amorphous InGaZnO4 with a low mass density of 4.75 g cm⁻³, O atom (neighbours Ga at 1.94 Å (which has 4 O), Zn at 2.00 Å (4 O), In at 2.17 Å (5 O), In at 2.25 Å (5 O); 1.8 Å from the defect) at an O vacancy (charge +2; the missing O was bonded to 2 In and 1 Ga; nearest metals Ga at 1.7 Å, In at 2.5 Å, In at 2.7 Å, Zn at 3.1 Å and In at 3.4 Å); LAK on r2SCAN geometries (remark: such values missed their lab check; a learned potential made the glass); ¹⁷O C_Q: -2.10 MHz; electric-field-gradient (EFG) asymmetry η: 0.23
OH-covered SiO2 (101) surface (α-cristobalite model) with 4.9 (Si-O)3Si-OH groups per nm², etch step (*NH)3SiF + CH3F(g) → (*NH)2SiF2 + *NH(CH3) (CH3F breaking the Si-N back bond; NH in place of three of the site's O neighbours), surface area of 1.63 nm² per cell; ωB97M-V//r2SCAN+rVV10 (remark: r2SCAN+rVV10 missed its lab check on barriers); Ea from the adsorbed state: 2.83 eV; TS energy relative to separated reactants: 2.45 eV; Ea,rev: 3.02 eV
bare Rh(111), surface Rh atom (bonded to 9 Rh, and to C of the adsorbate; level with the adsorbate-free surface's top heavy atom; one of 6 alike) beside reacted InMe3 (split into CH3In (on Rh) and 2 × CH3 (on Rh)), coverage 1.01 per nm²; r2SCAN+rVV10 (remark: other products may be lower); shortest Rh–Rh bond length: 2.65 Å; max. Rh-Rh bond distance: 2.71 Å; bond length between surface Rh and adsorbate C: 2.26 Å
bare Mo(110), C atom (in C10H24MoN3; bonded to 3 H and N; one of 2 alike) of reacted Mo(NtBu)2(NMe2)2 (split into C10H24MoN3 (on Mo) and C2H6N (on Mo)), coverage 0.65 per nm²; r2SCAN+rVV10 (remark: other products may be lower); shortest C-H bond distance: 1.09 Å; C-H bond length (max): 1.11 Å; bonded C–N distance: 1.44 Å; height relative to the topmost heavy atom of the surface before adsorption: 3.4 Å